Formula & Symmetry & System & Method & Result \\
\hline
Sn₇Ir₅ & I4mm & cell and coordinates from the r²SCAN meta-GGA & PBEsol & Sharvin conductance per unit area through the (001) plane 0.255 ×10¹⁵ S/m²; Sharvin conductance per unit area through the (100) plane 0.284 ×10¹⁵ S/m²; Sharvin conductance per unit area through the (110) plane 0.292 ×10¹⁵ S/m²; Sharvin conductance per unit area through the (101) plane 0.277 ×10¹⁵ S/m²; Sharvin conductance per unit area through the (111) plane 0.284 ×10¹⁵ S/m² \\
CoVB₃ & Cmcm & r2SCAN-relaxed structure, c < a < b & HSE06 & Sharvin conductance per unit area through the (111) plane 0.608 ×10¹⁵ S/m² \\
PdMg₂Sr & Cmcm & structure optimized with r2SCAN, axes chosen so that b > c > a & r2SCAN with spin–orbit coupling & Sharvin conductance per unit area through the (001) plane 0.555 ×10¹⁵ S/m²; Sharvin conductance per unit area through the (100) plane 0.444 ×10¹⁵ S/m²; Sharvin conductance per unit area through the (010) plane 0.299 ×10¹⁵ S/m²; Sharvin conductance per unit area through the (110) plane 0.454 ×10¹⁵ S/m²; Sharvin conductance per unit area through the (101) plane 0.503 ×10¹⁵ S/m²; Sharvin conductance per unit area through the (011) plane 0.504 ×10¹⁵ S/m² \\
RhYSi & Pnma & r2SCAN-relaxed structure, b < a < c & PBEsol & Sharvin conductance per unit area through the (111) plane 0.387 ×10¹⁵ S/m² \\
Au₄Zr & Pnma & r2SCAN-relaxed structure, b < a < c & LAK & Sharvin conductance per unit area through the (111) plane 0.371 ×10¹⁵ S/m² \\
C15b SnCu₄Mg & - & cell and coordinates from the r²SCAN meta-GGA & PBEsol & Sharvin conductance per unit area through the (001) plane 0.329 ×10¹⁵ S/m²; Sharvin conductance per unit area through the (110) plane 0.346 ×10¹⁵ S/m²; Sharvin conductance per unit area through the (111) plane 0.331 ×10¹⁵ S/m² \\
Ru₅Nb₃B₂ & P4/mbm & cell and coordinates from the r²SCAN meta-GGA & PBEsol & Sharvin conductance per unit area through the (001) plane 0.397 ×10¹⁵ S/m²; Sharvin conductance per unit area through the (100) plane 0.110 ×10¹⁵ S/m²; Sharvin conductance per unit area through the (110) plane 0.109 ×10¹⁵ S/m²; Sharvin conductance per unit area through the (101) plane 0.384 ×10¹⁵ S/m²; Sharvin conductance per unit area through the (111) plane 0.371 ×10¹⁵ S/m² \\
Cu₄RbS₃ & P4/mmm & cell and coordinates from the r²SCAN meta-GGA & r2SCAN with spin–orbit coupling & Sharvin conductance per unit area through the (001) plane 0.0868 ×10¹⁵ S/m²; Sharvin conductance per unit area through the (100) plane 0.306 ×10¹⁵ S/m²; Sharvin conductance per unit area through the (110) plane 0.284 ×10¹⁵ S/m²; Sharvin conductance per unit area through the (101) plane 0.292 ×10¹⁵ S/m²; Sharvin conductance per unit area through the (111) plane 0.278 ×10¹⁵ S/m² \\
Rb2Au3 & Immm & r2SCAN structure, axes a < b < c & HSE06 & Sharvin conductance per unit area through the (111) plane 0.294 ×10¹⁵ S/m² \\
Sc9Ni5Ge8 & Immm & r2SCAN structure, axes a < b < c & r2SCAN with spin–orbit coupling & Sharvin conductance per unit area through the (001) plane 0.148 ×10¹⁵ S/m²; Sharvin conductance per unit area through the (100) plane 0.420 ×10¹⁵ S/m²; Sharvin conductance per unit area through the (010) plane 0.226 ×10¹⁵ S/m²; Sharvin conductance per unit area through the (110) plane 0.396 ×10¹⁵ S/m²; Sharvin conductance per unit area through the (101) plane 0.414 ×10¹⁵ S/m²; Sharvin conductance per unit area through the (011) plane 0.221 ×10¹⁵ S/m² \\
Al₃Pd₂Ca & P6/mmm & cell and coordinates from the r²SCAN meta-GGA & r2SCAN with spin–orbit coupling & Sharvin conductance per unit area through the (0001) plane 0.476 ×10¹⁵ S/m²; Sharvin conductance per unit area through the (101̄0) plane 0.345 ×10¹⁵ S/m²; Sharvin conductance per unit area through the (112̄0) plane 0.338 ×10¹⁵ S/m²; Sharvin conductance per unit area through the (101̄1) plane 0.479 ×10¹⁵ S/m² \\
Au₇Rb₃ & Cmmm & structure optimized with r2SCAN, axes chosen so that b > c > a & PBEsol & Sharvin conductance per unit area through the (001) plane 0.323 ×10¹⁵ S/m²; Sharvin conductance per unit area through the (100) plane 0.137 ×10¹⁵ S/m²; Sharvin conductance per unit area through the (010) plane 0.174 ×10¹⁵ S/m²; Sharvin conductance per unit area through the (110) plane 0.155 ×10¹⁵ S/m²; Sharvin conductance per unit area through the (101) plane 0.241 ×10¹⁵ S/m²; Sharvin conductance per unit area through the (011) plane 0.292 ×10¹⁵ S/m² \\